Calculated properties

- HfZr3C2N2 (Pmm2), Mo substituting for Zr (site 3 of 3), 1 in 12: OFR2 density of states within about 0.4 eV of the Fermi level 0.265 states/eV per atom
- CaLa2Cu2Al7 (C2/m): AM05 density of states within about 0.4 eV of the Fermi level 0.428 states/eV per atom
- YAuSi (Cmc21, orthorhombic): r²SCAN density of states within about 0.4 eV of the Fermi level 0.382 states/eV per atom, shear modulus (Hill average) 49.41 GPa, Young's modulus (Hill average) 127.6 GPa, Poisson's ratio (Hill average) 0.291, longitudinal speed of sound in a polycrystal 4.471 km/s, transverse speed of sound in a polycrystal 2.425 km/s
- Y3PdAg2 (P4/mmm), Pt substituting for Pd, 1 in 4: r²SCAN density of states within about 0.4 eV of the Fermi level 0.684 states/eV per atom